crystal, symmetry, system, theory, remark, conduction-band effective mass [mₑ]
tetragonal BaSr2Hf3O9, P4/mmm, -, AM05, -, 0.45
monoclinic InGaSTe, Pm, "+2.4% biaxial strain parallel to (001), zero out-of-plane strain", r2SCAN, "doubtful: the k-points may have missed a band edge, or a crossing of bands", 0.37